DFT results

crystal	space group	theory	result
ZnRh5	C2/m	DFT-r2SCAN	mean Bader basin volume (Rh) 14.3 Å³; mean Bader basin volume (Zn) 10.3 Å³
IrAuSb4	P21/c	DFT-r2SCAN	mean Bader basin volume (Ir) 22.3 Å³; mean Bader basin volume (Au) 23.9 Å³; mean Bader basin volume (Sb) 23.7 Å³
Rb2TlSb2	C2/m	r2SCAN+rVV10	mean Bader basin volume (Rb) 30.6 Å³; mean Bader basin volume (Tl) 35.2 Å³; mean Bader basin volume (Sb) 47.3 Å³
Cm2O2Se	P-3m1	DFT-r2SCAN	mean Bader basin volume (Cm) 18.3 Å³; mean Bader basin volume (O) 14.0 Å³; mean Bader basin volume (Se) 29.6 Å³
SrCo2SbN	Cmcm	DFT-r2SCAN	mean Bader basin volume (Sr) 17.0 Å³; mean Bader basin volume (Co) 13.8 Å³; mean Bader basin volume (Sb) 26.1 Å³; mean Bader basin volume (N) 13.7 Å³
Sn2ZnMg2	Ibam	DFT-r2SCAN	mean Bader basin volume (Mg) 7.7 Å³; mean Bader basin volume (Zn) 20.6 Å³; mean Bader basin volume (Sn) 39.2 Å³
Sn2In3	Immm	DFT-r2SCAN	mean Bader basin volume (In) 25.8 Å³; mean Bader basin volume (Sn) 28.5 Å³
ZrLa2Te5	Pnma	r2SCAN+rVV10	mean Bader basin volume (La) 22.9 Å³; mean Bader basin volume (Zr) 15.3 Å³; mean Bader basin volume (Te) 37.0 Å³
Zn3Pt2Ca3	Pnma	DFT-r2SCAN	mean Bader basin volume (Ca) 14.8 Å³; mean Bader basin volume (Pt) 31.3 Å³; mean Bader basin volume (Zn) 22.1 Å³
CoMnY	Imma	DFT-r2SCAN	mean Bader basin volume (Y) 15.7 Å³; mean Bader basin volume (Mn) 17.1 Å³; mean Bader basin volume (Co) 18.4 Å³
MnTi2Si2	P4/mbm	DFT-r2SCAN	mean Bader basin volume (Ti) 10.5 Å³; mean Bader basin volume (Mn) 14.5 Å³; mean Bader basin volume (Si) 18.5 Å³
C2H3N3S	P21/c	r2SCAN+rVV10	mean Bader basin volume (C) 8.3 Å³; mean Bader basin volume (H) 3.8 Å³; mean Bader basin volume (N) 14.6 Å³; mean Bader basin volume (S) 25.1 Å³
Cu2FeCrO4	P-3m1	r2SCAN+U	mean Bader basin volume (Cu) 14.5 Å³; mean Bader basin volume (Fe) 7.5 Å³; mean Bader basin volume (Cr) 7.8 Å³; mean Bader basin volume (O) 11.3 Å³
Y3TeSe2	P-3m1	r2SCAN+rVV10	mean Bader basin volume (Y) 16.5 Å³; mean Bader basin volume (Te) 39.3 Å³; mean Bader basin volume (Se) 31.6 Å³
Sc5Ge3S	P63/mcm	DFT-r2SCAN	mean Bader basin volume (Sc) 11.7 Å³; mean Bader basin volume (Ge) 30.9 Å³; mean Bader basin volume (S) 20.9 Å³
indium triphosphide	R-3m	DFT-r2SCAN	mean Bader basin volume (In) 18.9 Å³; mean Bader basin volume (P) 20.9 Å³
Cu3Ni2Sr	Cmcm	DFT-r2SCAN	mean Bader basin volume (Sr) 18.8 Å³; mean Bader basin volume (Ni) 14.6 Å³; mean Bader basin volume (Cu) 15.5 Å³
InZnAg4	P4/mmm	DFT-r2SCAN	mean Bader basin volume (Ag) 18.2 Å³; mean Bader basin volume (Zn) 13.2 Å³; mean Bader basin volume (In) 19.6 Å³
AlAgLaCa	F-43m	DFT-r2SCAN	mean Bader basin volume (Ca) 15.1 Å³; mean Bader basin volume (La) 25.8 Å³; mean Bader basin volume (Ag) 31.7 Å³; mean Bader basin volume (Al) 35.0 Å³
Pt5CoSc6	Cmmm	DFT-r2SCAN	mean Bader basin volume (Sc) 10.2 Å³; mean Bader basin volume (Co) 18.8 Å³; mean Bader basin volume (Pt) 25.9 Å³
C4H6Ag2F6O7S2	P-1	r2SCAN+rVV10	mean Bader basin volume (Ag) 18.2 Å³; mean Bader basin volume (H) 5.6 Å³; mean Bader basin volume (C) 6.1 Å³; mean Bader basin volume (O) 14.9 Å³; mean Bader basin volume (S) 4.9 Å³; mean Bader basin volume (F) 15.1 Å³
SnAuGd	P63mc	DFT-r2SCAN	mean Bader basin volume (Gd) 18.5 Å³; mean Bader basin volume (Au) 27.6 Å³; mean Bader basin volume (Sn) 25.7 Å³
RuPdMnO6	C2/c	r2SCAN+U	mean Bader basin volume (Mn) 8.1 Å³; mean Bader basin volume (Pd) 10.6 Å³; mean Bader basin volume (Ru) 9.7 Å³; mean Bader basin volume (O) 11.0 Å³
BaGa2P4O14	P-1	DFT-r2SCAN	mean Bader basin volume (Ba) 24.8 Å³; mean Bader basin volume (Ga) 6.7 Å³; mean Bader basin volume (P) 2.8 Å³; mean Bader basin volume (O) 15.0 Å³
Pt2RhCoLa8	P2/m	DFT-r2SCAN	mean Bader basin volume (La) 30.2 Å³; mean Bader basin volume (Co) 29.8 Å³; mean Bader basin volume (Rh) 37.2 Å³; mean Bader basin volume (Pt) 40.0 Å³
Sr2NiSe3O9	P-1	r2SCAN+U	mean Bader basin volume (Sr) 17.1 Å³; mean Bader basin volume (Ni) 9.2 Å³; mean Bader basin volume (Se) 16.0 Å³; mean Bader basin volume (O) 14.9 Å³
CuNi4Co	P4/mmm	DFT-r2SCAN	mean Bader basin volume (Co) 10.4 Å³; mean Bader basin volume (Ni) 10.7 Å³; mean Bader basin volume (Cu) 10.7 Å³
Ru3Ba4O10	I4/mmm	DFT-r2SCAN	mean Bader basin volume (Ba) 21.6 Å³; mean Bader basin volume (Ru) 10.5 Å³; mean Bader basin volume (O) 11.9 Å³
Ca4P6N12S	I-43m	DFT-r2SCAN	mean Bader basin volume (Ca) 13.3 Å³; mean Bader basin volume (P) 3.4 Å³; mean Bader basin volume (N) 17.3 Å³; mean Bader basin volume (S) 44.2 Å³
Mg5Au6Sn	Cmmm	DFT-r2SCAN	mean Bader basin volume (Mg) 5.7 Å³; mean Bader basin volume (Au) 28.0 Å³; mean Bader basin volume (Sn) 20.2 Å³
Sr3Pt4Ge4	Immm	DFT-r2SCAN	mean Bader basin volume (Sr) 18.3 Å³; mean Bader basin volume (Pt) 26.4 Å³; mean Bader basin volume (Ge) 20.0 Å³
FeMgCa3NaSi4O14	P1	r2SCAN+U	mean Bader basin volume (Na) 9.4 Å³; mean Bader basin volume (Ca) 12.3 Å³; mean Bader basin volume (Mg) 4.9 Å³; mean Bader basin volume (Fe) 9.2 Å³; mean Bader basin volume (Si) 2.8 Å³; mean Bader basin volume (O) 16.8 Å³